1. MoNbV4 in F-43m: RPBE computed E_gap 0.00 eV
2. BaSrZr2O6 in Amm2: rigid-ion Morse (force field) (remark: doubtful; without LO-TO splitting) highest Γ-point phonon frequency 871 cm^-1
3. Ag3I4Na in P-43m, (001) plane strained biaxially by -1.5%: DFT-PBEsol harmonic mean of the directional hole effective masses 0.520 m₀, E_strained − E_unstrained 0.751 meV per atom, average in-plane stress (σxx + σyy)/2 (tensile > 0) -0.209 GPa
4. Pb2SSe, 2D sheet: r²SCAN+rVV10 mean in-plane stiffness (2D Young's modulus) 39.58 N/m